First-principles data

formula, symmetry, method, density of states within about 0.2 eV of the Fermi energy [states/eV per atom], mean Fermi speed [10⁵ m/s]
Ta₃Cr, "P4/mmm, no. 123", r²SCAN, 1.202, 4.296